Simulation summary

According to r²SCAN+rVV10, orthorhombic Li5 Sn6 (Immm, #71) has a formation enthalpy of -0.26 eV/atom.
According to HSE06, trigonal Ag1 Cu1 Lu2 Te4 (P3m1, #156) has a theoretical E_g of 1.37 eV.
According to PET-MAD, in a cluster expansion on structures that the potential relaxed and DFT didn't, cubic Al1 Ir2 Mg1 (Fm-3m, #225) (pair: Al Mg) has an anti-site defect concentration at T = 1000 K (MLIP-trained CE) of 50 % and an ordering energy from an MLIP-based cluster expansion of 1 meV/atom.
According to r2SCAN, hexagonal Ag3 Cu2 Y1 (P6/mmm, #191) has a maximum zone-center phonon frequency without the nonanalytic correction of 249 cm^-1, a minimum optical vibrational frequency of 17 cm^-1 and a vibrational frequency of yttrium moving in phase with its own copies of 77 cm^-1.
According to PBEsol, harmonic, LuPd2Ge2 (I4/mmm) (element: Ge) has a one-dimensional root mean square displacement of germanium atoms at 298 K (PBEsol) of 0.100 Å.
According to r²SCAN+rVV10, Zr2SiAs3 (P-4m2) has a total magnetic moment per atom of 0.00 Bohr magnetons per atom.
According to r2SCAN, monoclinic B2 Mo1 Ti4 (P2/m, #10) has a formation enthalpy of -0.50 eV/atom.
At the PBEsol level, cubic Ca1 Ga1 Li1 Mg1 (F-43m, #216) shows a ρ_calc of 2.89 g/cm3 and a Fermi-level density of states of 0.20 per eV per atom.